First-principles data

| Crystal | Symmetry | Case | Theory | Remark | net magnetization [μB/atom] |
|---|---|---|---|---|---|
| (001) monoclinic CoGeO3 surface | C2/c | 4.9 Å slab | DFT-r2SCAN | - | 0.60 |
| (10-11) rhombohedral Fe6Ga surface | R-3m | 10.2 Å slab | DFT-PBEsol | - | 1.98 |
| tetragonal Mg3Sc4Rh | P4/mmm | - | DFT-r2SCAN | doubtful | 0.04 |
| CoSn | - | film, in (10-10) orientation,, ca. 10 Å thick, outermost tin exchanged for silicon | BEEF-vdW | - | 0.23 |
| (11-20) rhombohedral NiAgCu3 surface | R3m | 5.2 Å slab | DFT-PBEsol | - | 0.09 |
| (110) tetragonal Fe3CoNi surface | P4mm | 3.5 Å slab | HISS | - | 2.50 |
| (0001) trigonal Mn2Ga2Si surface | P-3m1 | 5.0 Å slab | DFT-PBEsol | - | 0.92 |
| (110) tetragonal Fe4CoGa surface | P4/mmm | 8.1 Å slab | DFT-HSE06 | doubtful: the cells may be in different spin or electronic states, so their differences needn't come from the stated change | 2.29 |
| AgCrTe2 | R-3m | (11-20) surface, 7.9 Å film | MGGAC | - | 0.75 |
| MnO2 | - | film, in (001) orientation,, ca. 10 Å thick, outermost oxygen exchanged for sulfur | HSEsol | - | 1.00 |
| (100) monoclinic FeIr2Ni8 surface | C2/m | 12.3 Å slab | DFT-HSE06 | doubtful: the run may have ended in a false, metastable or unconverged electronic or spin state | 1.08 |
| CaV3O8 | C2/m | (110) surface, 4.7 Å film | DFT-r2SCAN | - | 0.08 |
| (10-10) rhombohedral ZnRhF6 surface | R-3 | 4.3 Å slab | DFT-PBEsol | - | 0.12 |
| YTiGe | I4/mmm | (100) surface, 4.0 Å film | r²SCAN+rVV10 | - | 0.59 |
| BaCoTe2O8 | C2/m | (100) surface, 12.7 Å film | DFT-HSE06 | - | 0.25 |
| Ti3In2 | - | film, in (10-11) orientation,, ~8 Å slab cut parallel to {411} of the cubic parent structure, with Tl occupying the outermost In sites | DFT-r2SCAN | - | 0.65 |
| La3FeC3 | Cmcm | - | DFT-HSE06 | - | 0.26 |
| WRh2Co | - | film, in (100) orientation,, ~8 Å slab cut parallel to the {0001} planes of the hexagonal parent structure | rev-vdW-DF2 | - | 0.22 |
| MnFe3PtPd | - | film, in (110) orientation,, film thickness ~8 Å, plane indexed on the ordered lattice, Ni replacing the outermost Mn atoms | DFT-PBEsol | doubtful | 1.83 |
| tetragonal CoPd3Ni4 | I4/mmm | - | DFT-HSE06 | doubtful: the run may have ended in a false, metastable or unconverged electronic or spin state | 0.81 |
| Mn3Ge2 | R-3m | - | DFT-r2SCAN | - | 1.59 |
| (100) orthorhombic KScRu2O6 surface | Imm2 | 5.6 Å slab | DFT-r2SCAN | - | 0.40 |
| orthorhombic MnFe2Ga | Immm | - | DFT (LDA) | - | 1.09 |
| (010) monoclinic Ru3Co2Ni2 surface | Cm | 6.4 Å slab | HISS | doubtful: the run may have ended in a false, metastable or unconverged electronic or spin state | 1.67 |